LuScSbTe (Pmma) was studied in DFT (r2SCAN), where its shear modulus equals 42 GPa and its E equals 105 GPa. Within G0W0@r2SCAN, GaAl2C (P3m1) is found to have a hot-electron lifetime at 2 eV (G0W0) of 15.4 fs, a G0W0 electron inelastic mean free path at 2 eV of 12.2 nm, a G0W0 electron inelastic mean free path at 5 eV of 2.5 nm, a G0W0 hole lifetime at 2 eV of 2.7 fs and an inelastic scattering length of holes at 2 eV in the G0W0 approximation of 1.4 nm. Within DFT (PBEsol), a (110)-oriented surface of Cr₃BeSiB₄ (#44) (no spin) is found to have a WF of 4.9 eV. YFe₃IrAs₁₂ (#148) was studied in DFT (PBEsol), where its magnetization M equals 0.0 μB per atom.